Simulation summary

Formula, Symmetry, System, Theory, Remark, Result, measured
Ag2 Cd1 Ge1 S4, I-42m, "point defect Mn_Ag, 1 in 8", LDA, "doubtful: the moment doesn't fit the electron count, so bands are partly filled on this k-mesh", total magnetic moment per cell 4.575 Bohr magnetons; largest local magnetic moment (spin contribution) 4.476 Bohr magnetons, -
B1 Mn2, I4/mcm, "point defect C_B, 1 in 8", LDA, doubtful: it includes the strain energy of another functional's geometry, substitutional energy 1.54 eV, -
BaSrPd2P2, P-3m1, "Se substituting for P, 1 in 8", MS2, -, N(E) within ~0.4 eV of EF 0.438 states/eV per atom, -
S2 Si1 Sn1 Y4, I-4m2, -, vdW-DF2, -, formation energy from the elements -1.42 eV atom⁻¹, -
Hf5Ru4Co, P4/mmm, "(110) surface, 6.8 Å film", r2SCAN, -, calculated band gap 0.00 eV, -
ordered In0.5Al0.5N, Pmn2_1, "neutral point defect Va_In (site 2 of 2), 32-atom cell", DD-RSH-CAM, -, calculated maximum bandgap in the neighbourhood of the Fermi energy 0.783 eV; calculated energy gap between occupied and unoccupied states 0.783 eV; total magnetic moment per cell 3 Bohr magnetons; largest local magnetic moment (spin contribution) 0.673 Bohr magnetons, "In0.5Al0.5N (alloy, wurtzite, P63mc): optical gap = 2.56 eV (film, sputtered on sapphire, degenerate n-type 10^20-10^21 cm-3, Burstein-Moss shifted)"
Mo1 Nb2 S8 Sn1, P3m1, "point defect Ta_Nb (site 2 of 2), 1 in 6", rVV10, -, lattice parameter a 3.404 Å; unit-cell parameter c 24.43 Å; mean dopant-site bond length (CN = 6) 2.503 Å; relative variation of the volume per atom -0.034 %, -
P2 S7, P-1, "neutral point defect Va_S (site 1 of 7), 36-atom cell", rVV10, -, calculated maximum bandgap in the neighbourhood of the Fermi energy 1.298 eV; calculated energy gap between occupied and unoccupied states 1.298 eV, -
Br2 F1 Ge1 Rb1, P2_1/m, "point defect Ga_Ge, 1 in 6", r2SCAN+D3(BJ)-ATM, doubtful: it includes the strain energy of another functional's geometry, substitutional energy 0.20 eV, -
ε-InSe, -, "Re atom occupying a Se lattice site (site 1 of 2), substituted fraction x = 1/16", r2SCAN+rVV10, -, lattice parameter a 4.032 Å; unit-cell parameter c 16.14 Å; mean dopant-site bond length (CN = 3) 2.771 Å; relative variation of the volume per atom -3.565 %, -
Mo1 Ta3 W2, Cmmm, "point defect Ag_Mo, 16.7% Ag", PBEsol, -, N(E) within ~0.4 eV of EF 0.669 states/eV per atom, -
Ca1 Pb1 Sr1, Pnma, "point defect Ga_Pb, 1 in 8", r2SCAN+rVV10, doubtful: it includes the strain energy of another functional's geometry, substitutional energy 1.40 eV, -